{"formula": "amorphous oxide of In and Ga in the atomic ratio 2:1", "case": "In atom (bonded to 5 O; 2.87 Å from the defect) at an O vacancy holding one H (charge -1; as H on metal; the missing O was bonded to 2 In and 1 Ga; nearest metals In at 1.4 Å, In at 1.9 Å, Ga at 2.2 Å, In at 3.4 Å and In at 3.4 Å)", "xc": "LAK on r2SCAN geometries", "remark": "such values missed their lab check, which had only other elements; a learned potential made the glass; metals trap two of the electrons, and in HSE06 such forms are almost never as stable as charge +1", "¹¹⁵In C_Q [MHz]": 285}
{"formula": "amorphous InGaZnO_x (In/Ga/Zn molar ratio 3/1/2)", "case": "In atom (bonded to 6 O; 3.94 Å from the defect) at an O vacancy (charge +2; the missing O was bonded to 1 In and 2 Zn; nearest metals Zn at 2.2 Å, In at 2.6 Å, Zn at 2.9 Å, Zn at 3.2 Å and In at 3.2 Å)", "xc": "DFT (r2SCAN)", "remark": "such values missed their lab check, which had only other elements; a learned potential made the glass", "¹¹⁵In C_Q [MHz]": 115, "asymmetry ηQ of the quadrupole coupling tensor": 0.39}